DFT results

KZn2BO3Cl2 (space group R32) was studied in r2SCAN+D3(BJ)-ATM (remark: without LO-TO splitting), where its highest phonon wavenumber at q = 0 (without LO–TO splitting) equals 1275 cm-1. Cd2Zn5Te7 (space group R3m) was studied in Stillinger-Weber (force field) (remark: without LO-TO splitting), where its highest phonon wavenumber at q = 0 (without LO–TO splitting) equals 273 cm-1. Within r2SCAN+D3(BJ), Na2WO2F4 (space group C2/m) (remark: without LO-TO splitting) is found to have a highest phonon wavenumber at q = 0 (without LO–TO splitting) of 905 cm-1. Zr3TaV4Ge4 (space group I4mm, no. 107) was studied in HSE06 (remark: without LO-TO splitting), where its highest phonon wavenumber at q = 0 (without LO–TO splitting) equals 346 cm-1.